- hexagonal Ga₃SZr₅ in P6₃/mcm, No. 193: r²SCAN (remark: metallic, and in good metals electrons carry most of the heat) Pugh ratio (K/G) 1.56, longitudinal wave velocity 5.86 km s⁻¹, transverse wave speed cT 3.44 km s⁻¹, Debye sound velocity vD 3.82 km s⁻¹, TD 424 K, κph,min 0.99 W m⁻¹ K⁻¹
- cubic InRh₄Y in F4̄3m, No. 216: r²SCAN (remark: metallic, and in good metals electrons carry most of the heat) Pugh ratio (K/G) 2.88, longitudinal wave velocity 5.05 km s⁻¹, transverse wave speed cT 2.46 km s⁻¹, Debye sound velocity vD 2.76 km s⁻¹, TD 320 K, κph,min 0.84 W m⁻¹ K⁻¹
- tetragonal HfPdRhZn in I4̄m2, No. 119: r²SCAN (remark: metallic, and in good metals electrons carry most of the heat) Pugh ratio (K/G) 2.64, longitudinal wave velocity 4.76 km s⁻¹, transverse wave speed cT 2.39 km s⁻¹, Debye sound velocity vD 2.68 km s⁻¹, TD 320 K, κph,min 0.86 W m⁻¹ K⁻¹
- tetragonal Cu₃Ga₄La₂Zn in P4̄m2, No. 115: r²SCAN (remark: metallic, and in good metals electrons carry most of the heat) Pugh ratio (K/G) 1.98, longitudinal wave velocity 4.57 km s⁻¹, transverse wave speed cT 2.51 km s⁻¹, Debye sound velocity vD 2.80 km s⁻¹, TD 314 K, κph,min 0.76 W m⁻¹ K⁻¹
- monoclinic As₂La₆SnTe₃ in C2/m, No. 12: r2SCAN+rVV10 (remark: metallic, and in good metals electrons carry most of the heat) Pugh ratio (K/G) 1.79, longitudinal wave velocity 4.12 km s⁻¹, transverse wave speed cT 2.33 km s⁻¹, Debye sound velocity vD 2.59 km s⁻¹, TD 241 K, κph,min 0.48 W m⁻¹ K⁻¹
- La2Ni3AgAs4 in P-4m2: r²SCAN (remark: metallic, and in good metals electrons carry most of the heat) Pugh ratio (K/G) 2.35, longitudinal wave velocity 4.71 km s⁻¹, transverse wave speed cT 2.46 km s⁻¹, Debye sound velocity vD 2.75 km s⁻¹, TD 312 K, κph,min 0.78 W m⁻¹ K⁻¹
- orthorhombic ordered CdSe₀.₇₅S₀.₂₅ in Pmn2₁, No. 31: r2SCAN+rVV10 Pugh ratio (K/G) 3.88, longitudinal wave velocity 3.73 km s⁻¹, transverse wave speed cT 1.63 km s⁻¹, Debye sound velocity vD 1.84 km s⁻¹, TD 182 K, κph,min 0.43 W m⁻¹ K⁻¹
- monoclinic Bi₄Pt₃Rh in P2/m, No. 10: r²SCAN (remark: metallic, and in good metals electrons carry most of the heat) Pugh ratio (K/G) 3.47, longitudinal wave velocity 3.43 km s⁻¹, transverse wave speed cT 1.57 km s⁻¹, Debye sound velocity vD 1.77 km s⁻¹, TD 186 K, κph,min 0.46 W m⁻¹ K⁻¹
- orthorhombic Cu₃PtY₄ in Pmm2, No. 25: r²SCAN (remark: metallic, and in good metals electrons carry most of the heat) Pugh ratio (K/G) 3.44, longitudinal wave velocity 3.94 km s⁻¹, transverse wave speed cT 1.80 km s⁻¹, Debye sound velocity vD 2.03 km s⁻¹, TD 217 K, κph,min 0.54 W m⁻¹ K⁻¹
- yttrium aluminum gallium garnet (Al₂Ga₃O₁₂Y₃): r²SCAN Pugh ratio (K/G) 1.78, longitudinal wave velocity 7.68 km s⁻¹, transverse wave speed cT 4.36 km s⁻¹, Debye sound velocity vD 4.84 km s⁻¹, TD 644 K, κph,min 1.8 W m⁻¹ K⁻¹
- Nd2NiO4 in I4/mmm: r2SCAN+U Pugh ratio (K/G) 2.05, longitudinal wave velocity 6.09 km s⁻¹, transverse wave speed cT 3.31 km s⁻¹, Debye sound velocity vD 3.69 km s⁻¹, TD 469 K, κph,min 1.3 W m⁻¹ K⁻¹
- LaScCu4 in P6/mmm: r²SCAN (remark: metallic, and in good metals electrons carry most of the heat) Pugh ratio (K/G) 3.97, longitudinal wave velocity 4.13 km s⁻¹, transverse wave speed cT 1.79 km s⁻¹, Debye sound velocity vD 2.02 km s⁻¹, TD 230 K, κph,min 0.62 W m⁻¹ K⁻¹
- tetragonal CIrSr₂ in I4̄2d, No. 122: r²SCAN (remark: metallic, and in good metals electrons carry most of the heat) Pugh ratio (K/G) 1.89, longitudinal wave velocity 3.94 km s⁻¹, transverse wave speed cT 2.19 km s⁻¹, Debye sound velocity vD 2.44 km s⁻¹, TD 239 K, κph,min 0.50 W m⁻¹ K⁻¹
- defect chalcopyrite CdAl2Te4 in I-4: r2SCAN+rVV10 Pugh ratio (K/G) 1.82, longitudinal wave velocity 3.39 km s⁻¹, transverse wave speed cT 1.91 km s⁻¹, Debye sound velocity vD 2.12 km s⁻¹, TD 199 K, κph,min 0.40 W m⁻¹ K⁻¹
- Si in C2/m: r²SCAN Pugh ratio (K/G) 1.49, longitudinal wave velocity 8.67 km s⁻¹, transverse wave speed cT 5.16 km s⁻¹, Debye sound velocity vD 5.71 km s⁻¹, TD 616 K, κph,min 1.4 W m⁻¹ K⁻¹; vs experimental value: Si (Fd-3m): longitudinal speed of sound = 8.43 km/s (approximate, anisotropic), transverse speed of sound = 5420 m/s (average value), Debye temperature = 645 K (single crystal, 280 K)
- Sr11LaFe6Mo6O36 in P1: r2SCAN+U Pugh ratio (K/G) 2.73, longitudinal wave velocity 6.54 km s⁻¹, transverse wave speed cT 3.24 km s⁻¹, Debye sound velocity vD 3.64 km s⁻¹, TD 468 K, κph,min 1.4 W m⁻¹ K⁻¹
- tetragonal CaIn₃La₁₂ in P4/mmm, No. 123: r²SCAN (remark: metallic, and in good metals electrons carry most of the heat) Pugh ratio (K/G) 1.77, longitudinal wave velocity 2.89 km s⁻¹, transverse wave speed cT 1.64 km s⁻¹, Debye sound velocity vD 1.82 km s⁻¹, TD 167 K, κph,min 0.33 W m⁻¹ K⁻¹
- Na2MgSi in P63/mmc: r²SCAN Pugh ratio (K/G) 1.22, longitudinal wave velocity 6.11 km s⁻¹, transverse wave speed cT 3.83 km s⁻¹, Debye sound velocity vD 4.22 km s⁻¹, TD 438 K, κph,min 0.93 W m⁻¹ K⁻¹
- cubic BaPd₃S₄ in Pm3̄n, No. 223: r²SCAN (remark: metallic, and in good metals electrons carry most of the heat) Pugh ratio (K/G) 2.08, longitudinal wave velocity 5.00 km s⁻¹, transverse wave speed cT 2.71 km s⁻¹, Debye sound velocity vD 3.02 km s⁻¹, TD 330 K, κph,min 0.78 W m⁻¹ K⁻¹
- triclinic C₈H₃₄Al₂N₆O₁₆P₄ in P1̄, No. 2: r2SCAN+rVV10 Pugh ratio (K/G) 3.04, longitudinal wave velocity 5.38 km s⁻¹, transverse wave speed cT 2.57 km s⁻¹, Debye sound velocity vD 2.89 km s⁻¹, TD 421 K, κph,min 1.4 W m⁻¹ K⁻¹
- Ba2MoO4 in Immm: r2SCAN+U (remark: metallic, and in good metals electrons carry most of the heat) Pugh ratio (K/G) 2.04, longitudinal wave velocity 5.56 km s⁻¹, transverse wave speed cT 3.03 km s⁻¹, Debye sound velocity vD 3.38 km s⁻¹, TD 401 K, κph,min 1.0 W m⁻¹ K⁻¹
- tetragonal BInPdRh₂ in P4/mmm, No. 123: r²SCAN (remark: metallic, and in good metals electrons carry most of the heat) Pugh ratio (K/G) 2.49, longitudinal wave velocity 5.42 km s⁻¹, transverse wave speed cT 2.77 km s⁻¹, Debye sound velocity vD 3.10 km s⁻¹, TD 382 K, κph,min 1.0 W m⁻¹ K⁻¹
- KGa3 in I-4m2: r²SCAN Pugh ratio (K/G) 1.57, longitudinal wave velocity 4.10 km s⁻¹, transverse wave speed cT 2.41 km s⁻¹, Debye sound velocity vD 2.67 km s⁻¹, TD 276 K, κph,min 0.60 W m⁻¹ K⁻¹
- orthorhombic VPO₄ (vanadium(III) phosphate) in Pnma, No. 62: r2SCAN+U Pugh ratio (K/G) 1.20, longitudinal wave velocity 6.35 km s⁻¹, transverse wave speed cT 3.99 km s⁻¹, Debye sound velocity vD 4.39 km s⁻¹, TD 576 K, κph,min 1.5 W m⁻¹ K⁻¹